With PBEsol, we obtain for LaAu2Si2 (I4/mmm) a ρ_calc of 9.963 g/cc, a mean nearest-neighbour (NN) spacing of 2.660 Å, a lattice parameter a of 4.429 Å, a unit cell dimension c of 10.01 Å and a mean Si-site bond distance (CN = 8) of 2.811 Å. When it is measured, a = 4.337, c = 10.18 Å (ThCr2Si2 type, X-ray powder diffraction).
Calculations on La2CoGa (R3m) with r2SCAN yield a ρ_calc of 6.806 g/cc, a mean nearest-neighbour (NN) spacing of 2.769 Å, a lattice parameter a of 4.387 Å, a unit cell dimension c of 17.85 Å and a mean Ga-site bond distance (CN = 3) of 2.535 Å.
With r2SCAN, we obtain for YNi2Al (P63/mmc) a ρ_calc of 5.863 g/cc, a mean nearest-neighbour (NN) spacing of 2.516 Å, a lattice parameter a of 4.121 Å, a unit cell dimension c of 8.986 Å and a mean Y-site bond distance (CN = 8) of 2.897 Å.
With r2SCAN, we obtain for ordered Cd0.5Hg0.5Te (P-4m2) (SL with (m, n) = (4, 4)) a ρ_calc of 6.667 g/cc, a mean nearest-neighbour (NN) spacing of 2.841 Å, a lattice parameter a of 4.652 Å, a unit cell dimension c of 26.16 Å, a Cd–neighbour distance averaged over the 4 closest atoms of 2.840 Å and a Hg–neighbour distance averaged over the 4 closest atoms of 2.846 Å.
Calculations on half-Heusler LiZnAs (F-43m) (uniaxial strain ε = +2% along [110]) with r2SCAN yield a ρ_calc of 4.689 g/cc, a mean nearest-neighbour (NN) spacing of 2.552 Å, a shortest Li–neighbor distance in the first coordination shell of 2.555 Å, a distance from Li to its farthest first-shell neighbor of 2.581 Å and an average strain perpendicular to the loading direction of -0.363 %. When unstrained LiZnAs (zincblende, F-43m) is measured, the density is 4.58 g/cm³.
Calculations on Sn2GeC5 (Pm) with PBEsol yield a ρ_calc of 5.220 g/cc, a mean nearest-neighbour (NN) spacing of 1.689 Å, a lattice parameter a of 5.989 Å, a b-axis length of 2.871 Å, a β angle of the conventional unit cell of 106.4 ° and a mean C-site bond distance (CN = 4) of 1.889 Å.
Calculations on Al3GaN2AsP (Cm) with r2SCAN yield a ρ_calc of 3.835 g/cc, a mean nearest-neighbour (NN) spacing of 2.076 Å, a lattice parameter a of 7.007 Å, a b-axis length of 7.097 Å, a unit cell dimension c of 4.955 Å and a β angle of the conventional unit cell of 90.10 °.
Calculations on HgCd4Se5 (R3m) with r2SCAN yield a ρ_calc of 5.987 g/cc, a mean nearest-neighbour (NN) spacing of 2.658 Å, a lattice parameter a of 4.346 Å, a unit cell dimension c of 53.16 Å and a mean Hg-site bond distance (CN = 4) of 2.672 Å.
Calculations on DyMn2O6 (P-31m) with PBEsol (remark: not the ground state) yield a ρ_calc of 6.228 g/cc, a mean nearest-neighbour (NN) spacing of 1.903 Å, a lattice parameter a of 4.863 Å, a unit cell dimension c of 4.797 Å and a mean Dy-site bond distance (CN = 6) of 2.242 Å.
With r2SCAN, we obtain for Ti2Ni3 (C2/m) a ρ_calc of 7.207 g/cc, a mean nearest-neighbour (NN) spacing of 2.466 Å, a lattice parameter a of 8.185 Å, a b-axis length of 3.581 Å, a unit cell dimension c of 5.841 Å and a β angle of the conventional unit cell of 133.0 °.
With r2SCAN, we obtain for Zn2Hf2SO5 (P1) a ρ_calc of 7.724 g/cc, a mean nearest-neighbour (NN) spacing of 2.043 Å, a lattice parameter a of 5.329 Å, a b-axis length of 5.524 Å, a unit cell dimension c of 5.666 Å and an O–neighbour distance averaged over the 4 closest atoms of 2.198 Å.
With r2SCAN, we obtain for Mg2Hg2SSeTe2 (Cmm2) a ρ_calc of 5.633 g/cc, a mean nearest-neighbour (NN) spacing of 2.611 Å, a lattice parameter a of 8.870 Å, a b-axis length of 8.878 Å, a unit cell dimension c of 6.109 Å and a mean Mg-site bond distance (CN = 4) of 2.659 Å.
Calculations on ordered KMgSb0.5P0.5 (P2_1/m) (SL with (m, n) = (2, 2)) with r2SCAN yield a ρ_calc of 2.716 g/cc, a mean nearest-neighbour (NN) spacing of 2.948 Å, a lattice parameter a of 7.980 Å, a b-axis length of 4.628 Å, a unit cell dimension c of 9.255 Å and a β angle of the conventional unit cell of 90.31 °.
With PBEsol, we obtain for SrCaCl4 (P4/nmm) (2 + 2 superlattice) a ρ_calc of 2.887 g/cc, a mean nearest-neighbour (NN) spacing of 2.920 Å, a lattice parameter a of 4.779 Å, a unit cell dimension c of 13.57 Å, a Sr–neighbour distance averaged over the 8 closest atoms of 2.963 Å and a Ca–neighbour distance averaged over the 8 closest atoms of 2.899 Å.
With r2SCAN+rVV10, we obtain for VTiMo2Te8 (Pmm2) a ρ_calc of 6.987 g/cc, a mean nearest-neighbour (NN) spacing of 2.721 Å, a lattice parameter a of 3.590 Å, a b-axis length of 13.74 Å, a unit cell dimension c of 6.317 Å and a mean V-site bond distance (CN = 6) of 2.710 Å.
With r2SCAN, we obtain for CsRbAgCl7 (I-4m2) a ρ_calc of 3.118 g/cc, a mean nearest-neighbour (NN) spacing of 2.607 Å, a lattice parameter a of 7.645 Å, a unit cell dimension c of 10.47 Å, a Cs–neighbour distance averaged over the 12 closest atoms of 3.799 Å and a Rb–neighbour distance averaged over the 12 closest atoms of 3.799 Å.